At the r2SCAN+rVV10//rev-vdW-DF2 level, the loss of one F atom from adsorbed SiF3 to the Mo(111) surface, leaving SiF2* and F* (remark: not checked against measurements) shows a ΔrE for separately adsorbed species of 0.15 eV.
According to r2SCAN+rVV10//rev-vdW-DF2, CH2NH* → CH2N* + H* on the Si-terminated TaSi2(10-12) surface (remark: not checked against measurements; the surface itself rearranges) has a ΔrE for separately adsorbed species of -0.20 eV.
At the rev-vdW-DF2//r2SCAN+rVV10 level, the etch step *AlF + *F → AlF2(g) (the Al is an adatom, and takes F from the terrace) on Al(111) with 3.6 F per nm² on its terrace (1.10 nm² cell) (remark: not checked against measurements) shows a reaction energy to the adsorbed products, before desorption of -0.52 eV.
At the rev-vdW-DF2 on r2SCAN+rVV10 geometries level, the reaction Si-O + HBr → Si-Br + H-O of one molecule with one Si-O bond in non-crystalline SiO2 (one representative site, d(Si–O) = 1.61 Å, ∠Si–O–Si = 158°, attacked Si bound to 4 O, leaving O to 2 Si) (remark: the same calculation in r2SCAN+rVV10 missed its lab check on reaction energies; a learned potential made the glass) shows an overall reaction energy from the free gas molecule and guest-free glass to the product (negative if downhill) of 1.21 eV.
At the rev-vdW-DF2 level, the reaction Al(N(CH3)2)F* → AlF* + N(CH3)2* on Al-terminated γ-TiAl(110) (remark: this method puts whole depositions too far uphill) shows a ΔrE for separately adsorbed species of 0.41 eV.
According to r2SCAN+rVV10, the reaction Si-F + HCl → Si-Cl + HF of one molecule with one Si-F bond in fluorosilicate glass (SiOF) with 7 atomic percent fluorine (model composition Si36F8O68) (attack at Si bearing 1 F and 3 O, leaving F attached to 1 Si, one 1.57 Å bond chosen as representative) (remark: this method missed its lab check on reaction energies; the glass is a bond-switching model) has a net reaction energy (zero at infinitely separated molecule and glass, byproduct evolved as free gas, exothermic negative) of 0.64 eV.
At the optB88-vdW//r2SCAN+rVV10 level, the reaction butanal → C4H7O* + H* (by C-H scission, on the surface's metal atoms) on clean TiN(100) surface (1.16 nm² supercell) (remark: not checked against measurements) shows an energy of the adsorbed products relative to the separated reactants of -1.26 eV.
At the rev-vdW-DF2 level, the loss of one H atom from adsorbed CH3C(O)NC to the Ni(111) surface, leaving CH2C(O)NC* and H* (remark: not checked against measurements) shows a ΔrE for separately adsorbed species of 0.71 eV.
At the RPBE//rev-vdW-DF2 level, the loss of one H atom from adsorbed CH2C(C)CH2 to the Ru(10-11) surface, leaving CH2C(C)CH* and H* (remark: not checked against measurements) shows a ΔrE for separately adsorbed species of 0.01 eV.
At the r2SCAN+rVV10//rev-vdW-DF2 level, the dechlorination step TiCpCl3* + AlI3* → TiCpCl2* + AlClI3* on the Al termination of Al3Ti(110) (remark: this method puts whole depositions too far uphill; may include the slab's own magnetism; a bond is so stretched that an adsorbate may be little more than its pieces) shows a ΔrE for separately adsorbed species of -0.15 eV.
At the ωB97M-V//r2SCAN+rVV10 level, the reaction SiH3* → SiH* + H2(g) (elimination from an adsorbed fragment; the group's H leaves with one of its own H atoms) at the two atoms of one dimer (Si-SiH3 and Si-H) on H/Si(001)-(2×1), H-covered everywhere but the reaction site (2.36 nm² surface cell) (remark: not checked against measurements) shows a reaction energy including product desorption of 2.12 eV, a reaction energy to the adsorbed products, before desorption of 2.05 eV and a desorption energy E_des (gaseous product) of 0.07 eV.
At the RPBE//rev-vdW-DF2 level, CH3NC(a) → CH2NC(a) + H(a) on the (110) face of CsCl-prototype RuSi terminated by both Ru and Si (remark: not checked against measurements) shows a ΔrE for separately adsorbed species of 1.30 eV.
According to HSE06-D3(BJ)//r2SCAN+rVV10, the etch step (*Ge)GeH3 + H(g) → *Ge• + GeH4(g) (H• breaking the last Ge-Ge back bond; once the site has reacted with 2 H2) on H-terminated Ge(100)-(2×1) (one H per dimer atom) (1.28 nm² surface cell) (remark: not checked against measurements; may include the relief of strain in an etched pit) has an energy of reaction for infinitely separated reactants and products of -1.18 eV, an energy of the adsorbed products relative to the separated reactants of -1.56 eV and a desorption energy E_des of the volatile product of 0.37 eV.
According to r2SCAN+rVV10//rev-vdW-DF2, CH3CHCH2N(CH3)CH3(ads) → CH3CHCHN(CH3)CH3(ads) + H(ads) on NiSi(111) with mixed Ni/Si termination (remark: not checked against measurements) has a ΔrE for separately adsorbed species of -0.27 eV.
At the r2SCAN+rVV10//rev-vdW-DF2 level, Al(C2H5)* → Al* + C2H5* on the Al/Sc-terminated Al3Sc(111) surface (remark: this method puts whole depositions too far uphill) shows a ΔrE for separately adsorbed species of 0.19 eV.
According to rev-vdW-DF2, the reaction AlH3Br* → AlH2Br* + H* on W(110) (remark: this method puts whole depositions too far uphill) has a ΔrE for separately adsorbed species of -0.23 eV.
According to HSE06-D3(BJ)//r2SCAN+rVV10, the reaction Ru(cymene)(chd) → Ru(cymene)* + chd (Ru(cymene)(chd) = (1,3-cyclohexadiene)(p-cymene)ruthenium) on amorphous Si3N4 surface with 4.3 NH2 nm⁻² and 4.3 NH nm⁻² (1.16 nm² supercell) (remark: not checked against measurements; its edge-sharing tetrahedra may be unusually reactive; one patch of a glass that a learned potential made; the slab has a lower form) has an energy of the adsorbed products relative to the separated reactants of 1.75 eV, a reaction energy including product desorption, relative to the separated reactants of 2.25 eV, a net reaction energy with reactants and products at infinite separation and the surface annealed of 1.35 eV and a desorption energy E_des of the gas-phase product of 0.50 eV.
According to r2SCAN+rVV10//rev-vdW-DF2, cyclo[C(C)CHCHCHCH](ads) + O(ads) → cyclo[C(C)CCHCHCH](ads) + OH(ads) on Ir(211) (remark: not checked against measurements) has a ΔrE for separately adsorbed species of 0.08 eV.
According to rev-vdW-DF2, CHNH_ad → CNH_ad + H_ad on δ-Ni2Si (100) (Ni-terminated, axes b < a < c) (remark: not checked against measurements) has a ΔrE for separately adsorbed species of 0.32 eV.
At the RPBE//rev-vdW-DF2 level, CH3NH* → CH3N* + H* on the Al-terminated Al3Ta(110) surface (remark: not checked against measurements) shows a ΔrE for separately adsorbed species of 0.59 eV.
According to HSE06-D3(BJ)//r2SCAN+rVV10, the reaction Ge (second layer) + Si (top layer) → Ge (top layer) + Si (second layer) (direct exchange between the top two layers; the two bonded atoms swap places directly, with no adatom or vacancy to help) on hydrogen-terminated Si(001)-2×1 surface, in-plane strain +1.5% (positive = tensile) (2.44 nm² surface cell) (remark: not checked against measurements; a bare dimer is flat rather than buckled in some state; on this stretched face a flat dimer may be lower) has an energy change of the reaction of 0.11 eV.
According to optB88-vdW//rev-vdW-DF2, the elementary step SiCl3OH* → SiCl2OH* + Cl* on Si-terminated MoSi2(10-11) (hexagonal phase) (remark: not checked against measurements) has a ΔrE for separately adsorbed species of -0.99 eV.
According to rev-vdW-DF2//r2SCAN+rVV10, the ligand transfer F* + SiCl4 → Cl* + SiFCl3, which hands Cl to a top Al atom (originally bonded to 3 O and 3 F; already with 1 Cl in place of as many F) on fluorinated α-Al2O3(0001), with 15.3 F per nm² (1.37 nm² cell) (remark: not checked against measurements; a surface atom is also pulled from its site; the product has a lower form) has a reaction energy at infinite separation of both reactants and products of 1.64 eV and a desorption energy of the product molecule of 0.34 eV.
According to r2SCAN+rVV10//rev-vdW-DF2, the elementary step Al(CH3CH(CH2)CH3)Cl* → Cl* + Al(CH3CH(CH2)CH3)* on the Al/Co termination of CoAl(110) (remark: this method puts whole depositions too far uphill; the slab's lower magnetic state isn't used) has a ΔrE for separately adsorbed species of -0.28 eV.